First-principles data

| crystal | space group | system | functional | remark | result |
|---|---|---|---|---|---|
| a-SiO_x with x = 1.75 (simulation cell: Si40O70) | - | reaction Si-O + HBr → Si-Br + H-O of one molecule with one Si-O bond, at one 1.64 Å bond picked for a low product, with the attacked Si bonded to 4 O, and the leaving O to 2 Si at an angle of 128° to the bond | rev-vdW-DF2 on r²SCAN+rVV10 geometries | barely checked against measurements; the glass is a bond-switching model; other bonds change too; probably about 0.2 eV too low, to judge by coupled cluster on molecules; a higher saddle may lie on the way | E(TS) − E(free molecule) − E(empty glass) 2.43 eV; Ea (from the molecule's lowest state next to the bond) 2.43 eV |
| bilayer of SnSSe (Se-Sn-S from the bottom) on ZrS2 in AbC AcB stacking | - | sites lettered from the bottom, anions in capitals, strained to a common lattice | rev-vdW-DF2 with spin-orbit coupling | not checked against measurements | valence band maximum at the Γ point with respect to the top-surface vacuum level -6.215 eV; proportion of the valence-band-edge state localised in layer 1 from the bottom 1 %; proportion of the valence-band-edge state localised in layer 2 from the bottom 99 %; M-valley conduction band edge Ec relative to the vacuum level on the upper side -5.680 eV; fraction of the CBM probability density in layer 1 from the bottom 98 %; fraction of the CBM probability density in layer 2 from the bottom 2 % |
| fluorine substituting for oxygen in amorphous gallium zinc oxide with Ga:Zn = 1:1 | - | mean over 5 sites with 1 Ga + 1 Zn around the defect's anion, Fermi level at the conduction band minimum, against ½F2 and ½O2 | hybrid DFT (HSE06) | a learned potential made the glass; not checked against measurements; some of its traps are shallow in r2SCAN, and may ionise in a larger cell | formation energy in charge state -1 0.51 eV |
| CH3OH* → CH2OH* + H* on acac-precovered Mo(110) (2.3 acac/nm²) | - | 1.75 nm² cell, acac: acetylacetonate | RPBE//rev-vdW-DF2 | the layer has a lower arrangement that the search missed; the barrier may be too high, as the path starts above the reactants' lowest state | Ea from the adsorbed reactant 1.21 eV; reverse barrier height, Eb,rev, from products at infinite separation on the surface 1.00 eV |
| tetragonal rutile tin(IV) oxide | - | nearest-neighbor Ga_Sn–Zn_Sn pair, charge -2, spin 1/2, about Cs symmetry, nucleus: Zn with 6 O at 2.04 to 2.29 Å, part of the defect, 2.29 Å from the atom with the most spin | PBEsol on HSE06 geometries | the isotropic part lacks core polarization | isotropic hyperfine coupling constant of ⁶⁷Zn -7.26 MHz; axial hyperfine parameter b(⁶⁷Zn) (where A∥ = a + 2b) -0.15 MHz |
| zinc blende ZnS | F-43m | point defect S_Zn, charge +1, Cs but nearly C2v symmetry, local vibrational mode: the 3rd highest of 3, mostly of atoms other than the defect's S, in a phonon gap | DFT (r2SCAN) | its lab check passed, but had no case like this | harmonic frequency ω 249 cm⁻¹; harmonic wavenumber for a supercell of 64 lattice sites with single-k-point sampling 247 cm⁻¹; harmonic vibrational wavenumber after ³²S → ³⁴S isotopic substitution at the S atom of the defect 248 cm⁻¹ |
| amorphous oxide with a metal composition of In:Ga:Zn = 2:1:2 | - | O atom (bonded to 1 In, 1 Ga and 1 Zn; 3.43 Å from the defect) at interstitial H (charge -1; as H on metal; nearest metals In at 1.8 Å, In at 2.2 Å, Ga at 2.7 Å, Zn at 2.8 Å and Ga at 2.9 Å) | HSE06 on r²SCAN geometries | such values missed their lab check; a learned potential made the glass; usually not the lowest form at this charge | C_Q(¹⁷O) 3.81 MHz |
| In on Zr's site in amorphous Zr41Si11N48 | - | mean over sites | PBEsol on r²SCAN geometries | not checked against measurements; a learned potential made the glass; other atoms move most in some hops; sites were chosen for an easy hop of the host's atom | vacancy-mediated migration barrier into an adjacent Zr vacancy 0.69 eV |
| amorphous In-Ga oxide (In:Ga = 3:1) | - | O atom (bonded to 4 In; 3.09 Å from the defect) at an O vacancy (charge 0; the missing O was bonded to 3 In and 1 Ga; nearest metals In at 1.8 Å, In at 2.0 Å, Ga at 2.1 Å, In at 2.7 Å and Ga at 3.7 Å) | LAK on r²SCAN geometries | such values missed their lab check; a learned potential made the glass; it may ionize in a larger cell | C_Q(¹⁷O) -2.53 MHz |
| clean Au(111) single-crystal surface | - | ordered monolayer of the alcohol C8H18O (R-OH → RO* + ½ H2, R = octyl), 4.58 molecules per nm², 1 per cell | r²SCAN+rVV10 on rev-vdW-DF2 geometries | this kind of calculation missed its lab check; such changes were mostly too negative; without the herringbone reconstruction | work-function modification Δϕ due to the coating -0.70 eV |
| bixbyite indium sesquioxide | - | nearest-neighbor C_O–Ga_In pair, charge +2, C1 symmetry, local vibrational mode: the 3rd highest of 3 found about its light atoms, mainly a stretch of Ga-C | DFT (r2SCAN) | - | fractional contribution to the mode's kinetic energy from the larger contributor of 2 oxygen atoms 1.27 Å from the defect's carbon 0.36; fractional contribution to the mode's kinetic energy from the smaller contributor of 2 oxygen atoms 1.27 Å from the defect's carbon 0.35; kinetic energy distribution (KED) fraction for the C atom in the defect 0.26; fraction of the mode's kinetic energy on a Ga atom 1.90 Å from the defect's C atom 0.03; angle of the mode eigenvector to a ⟨100⟩ axis at the defect's carbon atom 13 ° |
| the aqueous cleavage of the Al-O bond of Al(OH)F(H2O)-OAl(OH)2(H2O) (a cluster model of Al2O3) by H3PO4 | - | 3 further explicit waters, etchant at 1 mol/L, a path on which the metal first binds the new group | LC-ωPBE-D3(BJ)/SMD//B3LYP-D4 | this method missed its lab check; includes the metal's uptake of water; the metal may hold too few waters; forms with a further bridge, which can be much lower, were left out | Gibbs free energy of the reactant complex relative to the separated reactants at 25 °C -56.7 kJ/mol; ΔG of TS1 for Al-O bond formation at 25 °C with respect to the separate reactants -19.6 kJ/mol; Gibbs free energy of the intermediate (bond intact, new non-water ligand on the metal) relative to the separated reactants at 25 °C -83.7 kJ/mol; free energy of the second transition state (Al–O bond breaking) relative to the isolated reactants at 25 °C -23.2 kJ/mol; G(product complex) − G(separated reactants) at 25 °C -70.5 kJ/mol |